First-principles data

Mn4CuAgGa2 (Pm), on the lattice of V4CuAgGa2 by vdW-DF2 -> net magnetization 0.8 μB per atom
rhombohedral Ca1 S1 Sc1 Se1 (R3m), at the lattice parameters of CaYSeS by DFT (LDA) -> electronic DOS in a window of about ±0.2 eV centered on the Fermi energy 0.490 states/eV per atom, ⟨v$_{F}$⟩ 4.317 10⁵ m/s
hexachlorobenzene (C$_{6}$Cl$_{6}$), under biaxial strain of +1% in the (100) plane by HSE06+D3 -> calculated E$_{g}$^dir 4.654 eV, energy relative to the unstrained structure -0.217 meV per atom, average in-plane stress (tensile positive) 0.096 GPa
BaTl2O4 (Cmcm) by DFT-PBEsol -> cell volume per atom 16 Å³ per atom
rhombohedral Al1 As6 In6 P1 (R3m) by SevenNet-l3i5 (machine-learned potential) -> Voigt–Reuss–Hill shear modulus 23.36 GPa, Young's modulus (Voigt–Reuss–Hill average) 60.95 GPa, C$_{11}$ 86.04 GPa, C$_{12}$ 36.09 GPa, C$_{13}$ 32.67 GPa, C$_{33}$ 92.47 GPa
tetragonal Co1 In2 Sc3 (P4/mmm), under 15 GPa by DFT (LDA) -> electronic DOS in a window of about ±0.2 eV centered on the Fermi energy 0.738 states/eV per atom, spin polarization P close to the Fermi level -1.01 %
Lu9ZnGa2 (Cmmm) by WC (remark: doubtful: it includes the strain energy of another functional's geometry) -> ΔE$_{f}$ -0.2 eV/atom
Pb2Hg3Te5 (I-4m2) by DFT (LDA) -> ΔE$_{f}$ -0.1 eV/atom